{"formula": "step 1,3-cyclohexadiene* → cyclo[CH2CHCHCHCHCH]* + H* on Mo(110) bearing a precoverage of 10.7 F atoms per nm²", "case": "1.12 nm² cell, chd: 1,3-cyclohexadiene", "xc": "r2SCAN+rVV10//rev-vdW-DF2", "remark": "the same calculation in rev-vdW-DF2 missed its lab check on clean surfaces' barriers; the layer rearranges into a higher form than its reference, and a lower one may exist; the layer has a lower arrangement that the search missed", "transition-state energy relative to the adsorbed reactant [eV]": 0.24}
{"formula": "Ir(100): CCHCHC* → 2 CHC*", "xc": "r2SCAN+rVV10//rev-vdW-DF2", "remark": "the same calculation in rev-vdW-DF2 missed its lab check", "transition-state energy relative to the adsorbed reactant [eV]": 1.35}
{"formula": "the reaction HCOOH* → HCO* + OH* on Ru(10-15) precovered with 1.8 (EtCp) per nm²", "case": "1.69 nm² cell", "xc": "RPBE//rev-vdW-DF2", "remark": "an adsorbed state may be short-lived", "transition-state energy relative to the adsorbed reactant [eV]": 0.57}
{"formula": "WO2(C2H5)Cl(a) → WO2Cl(a) + C2H5(a) on the tungsten (110) surface", "xc": "optB88-vdW//rev-vdW-DF2", "remark": "the same calculation in rev-vdW-DF2 missed its lab check", "transition-state energy relative to the adsorbed reactant [eV]": 0.69}